DFT results

[HSE06 hybrid DFT] kyanite (Al2SiO5) in #2, -3.6% biaxial strain parallel to (100): theoretical direct band gap = 8.284 eV; vs measured: unstrained Al2SiO5 (kyanite, P-1): band gap = 9.4 eV (300 K, normal-incidence specular reflectance)
[PET-OMat-S (machine-learned potential)] tetragonal Ni9AuSn2 in #123 (remark: without LO-TO splitting): highest Γ-point phonon frequency = 249 cm⁻¹
[DFT (PBEsol)] tetragonal Sc4MgZnGa2 in #123: DOS near EF (about ±0.2 eV) = 0.712 states/eV per atom
[PET-OMAD-S (machine-learned potential)] trigonal GaAl4BAs6 in #156: formation energy from the elements = -0.23 eV atom⁻¹
[MACE-MPA-0 (machine-learned potential)] rhombohedral AcCd2BiO6 in #146, R3-ordered, unlike-pair fraction 62%: atomic volume = 15.5 Å3/atom
[DFT-LDA] Co2PtPd in Pmmm: Debye temperature from elastic wave velocities = 427.1 K
[HSE06 hybrid DFT] rhombohedral Cu6Sn in #166, +0.75% biaxial strain parallel to (10-10): theoretical energy gap = 0.00 eV
[DFT-LDA] Ta2NbIr3In3 in Amm2: DOS near EF (about ±0.2 eV) = 0.432 states/eV per atom
[r2SCAN meta-GGA] monoclinic In2HfBr2I4 in #12, -1.5% biaxial strain parallel to (100): hole effective mass (harmonic mean over directions) = 0.689 m₀, total energy per atom referenced to zero strain = 1.542 meV atom⁻¹, half-trace of the in-plane stress tensor (compression negative) = -0.419 GPa
[r²SCAN+SOC] trigonal Au4Ga3Bi3 in #156, +0.5% biaxial strain parallel to (0001): theoretical energy gap = 0.00 eV
[DFT (PBEsol)] monoclinic TiZn2Al5 in #12, -2% biaxial strain parallel to (010): theoretical energy gap = 0.00 eV
[DSH] monoclinic B2ClBr5 in #6, external pressure of 4 GPa: theoretical energy gap = 5.75 eV